Calculated properties

We ran HSE06 on stannic selenide [R-3m] and found that its calculated smallest direct gap is 1.246 eV. As measured, SnSe2 (CdI2 type (C6), P-3m1) has a smallest direct gap of 1.62 eV (direct transition, optical absorption).

When ordered InP0.8Sb0.2 [Cm] (+2% [100] uniaxial strain) is calculated with Hartree-Fock, the calculated smallest direct gap is 5.715 eV.